Calculated properties

MgCo2Si [Immm] | HSE06 | computed energy gap: 0.00 eV
IrPdGe [P4/nmm], (100) surface, 7.7 Å film | WC | DOS within ~0.2 eV of E_F: 0.645 states/eV per atom
C15 Co2Ti [Fd-3m] | HSE06 | DOS within ~0.4 eV of E_F: 0.897 states/eV per atom
ZnAu4Sr2Ge3 [P-4m2], neutral germanium self-interstitial, 30-atom host supercell | LDA | DOS within ~0.4 eV of E_F: 0.357 states/eV per atom
rutile-type silica | LDA (remark: doubtful: it includes the strain energy of another functional's geometry) | formation enthalpy: -3.16 eV atom⁻¹ [experiment: formation enthalpy = -874.4 kJ/mol (stishovite, 298 K)]
CaB2N3H13 [P21/c] | LDA (remark: doubtful: it includes the strain energy of another functional's geometry) | formation enthalpy: -0.65 eV atom⁻¹
AgW6 [C2/m], (110) facet, slab thickness = 8.1 Å | r2SCAN | computed energy gap: 0.00 eV
SnCdGeO4 [Pmc21], substitutional aluminum impurity at the germanium site, 1 out of 4 | HSE06 (remark: doubtful: it includes the strain energy of another functional's geometry) | substitution energy E_sub: -3.28 eV
ordered AgNbSe0.5S2.5 [Cm] | PET-OMAD-S (machine-learned potential) | mean atomic volume: 18.2 Å3/atom
Ni2Rh4Ti2B [I4/mmm], substitutional vanadium impurity at the titanium site, 1 out of 8 | PBEsol | substitution energy E_sub: 1.53 eV
MgScPt [P-62m], (10-10) surface, 12.3 Å film | r2SCAN | DOS within ~0.2 eV of E_F: 0.729 states/eV per atom
WSi2C3 [Imm2], (010) facet, slab thickness = 4.8 Å | HSE06 | DOS within ~0.2 eV of E_F: 0.098 states/eV per atom
Zn4FeSc5 [P4/mmm], substitutional aluminum impurity at the zinc site (next to 8 Sc and 6 Zn), 1 out of 16 | LDA (remark: doubtful: it includes the strain energy of another functional's geometry) | substitution energy E_sub: -0.33 eV
PtCuPS2 [Cmc21] | HSE12 | computed largest eigenvalue gap in the neighborhood of the Fermi level: 0.988 eV | computed energy separation between the highest filled and lowest empty states: 0.988 eV
SnCs2Br2Cl2I2 [Fmmm] | rSCAN (remark: doubtful: it includes the strain energy of another functional's geometry) | mixing energy relative to Cs2SnBr4I2 and Cs2SnCl4I2 in the I4/mmm structure: 2.596 meV per atom
InGaBP3 [Imm2], neutral In interstitial, 30-atom cell, from the pure elements | r2SCAN+SOC (remark: doubtful: it includes the strain energy of another functional's geometry) | formation energy: 1.60 eV
CdAt2 [R-3m], sheet, 3 layers | MGGAC | conduction band minimum below the vacuum level: 3.75 eV
V3Ti5C2N2 [Cm], substitutional oxygen impurity at the carbon site (next to 3 Ti and 3 V), 1 out of 4 | r2SCAN | DOS within ~0.4 eV of E_F: 0.614 states/eV per atom
LiZnPO4 (lithium zinc phosphate) [I-4] | PBEsol | formation enthalpy: -2.21 eV atom⁻¹
Pd2TeSe2S [P21], (100) surface, 12.2 Å film | rev-vdW-DF2 | work function Φ: 4.37 eV
HfTi3As2P2 [P3m1], Se substituting for P (next to 6 Ti), 1 in 8 | HSE06 | substitution energy E_sub: 0.60 eV
chalcopyrite-type CuPN2, substitutional nickel impurity at the phosphorus site, 1 out of 8 | r2SCAN | computed largest eigenvalue gap in the neighborhood of the Fermi level: 1.441 eV | computed energy separation between the highest filled and lowest empty states: 0.000 eV
Zr2Ge [I4/mcm] | MACE-MPA-0 (machine-learned potential) | mean atomic volume: 20.1 Å3/atom
AlAu2Ca [P63/mmc] | PBEsol | DOS within ~0.4 eV of E_F: 0.387 states/eV per atom | G_Hill: 33.75 GPa | modulus of elasticity (Hill average): 87.10 GPa | elastic constant C11: 149.0 GPa | elastic constant C12: 77.69 GPa | elastic constant C13: 46.87 GPa
PdZrSi [Pnma], substitutional cadmium impurity at the palladium site, 1 out of 8 | r2SCAN | computed energy separation between the highest filled and lowest empty states: 0.000 eV
Sn3Ge3S2Te4 [Cm], substitutional antimony impurity at the tellurium site (next to 5 Ge and 1 Sn), 12.5% Sb-doped | PBEsol | cell length a: 22.14 Å | lattice parameter b: 4.241 Å | c lattice constant: 7.236 Å | average bond length at the dopant site (6 nearest neighbors): 2.922 Å | ΔV/V (per-atom volumes): 0.351 %
ordered Sn0.125Si0.875C [C2], substitutional boron impurity at the carbon site (site 1 of 4), 1 out of 24 | r2SCAN | substitution energy E_sub: 2.29 eV
Cd6S5Se [P2/m], neutral cadmium self-interstitial, vs. pure elements, 48 atoms/cell | PET-OMAD-S (machine-learned potential) | formation energy: 1.44 eV
In3Te2 [R-3m] | PET-MAD-S 1.6 (machine-learned potential) | mean atomic volume: 30.7 Å3/atom
Ca2Pb [Pnma], (100) surface, 7.4 Å film | HSEsol | conduction band minimum below the vacuum level: 2.59 eV
SiSSe [C2/m], Bi substituting for Si, 1 in 12 | r2SCAN+D3(BJ) | cell length a: 11.43 Å | lattice parameter b: 5.791 Å | c lattice constant: 5.531 Å | average bond length at the dopant site (4 nearest neighbors): 2.665 Å | ΔV/V (per-atom volumes): 1.968 %
tetragonal yttrium disilicide, substitutional zirconium impurity at the yttrium site, 1 out of 10 | HSE06 | DOS within ~0.4 eV of E_F: 0.335 states/eV per atom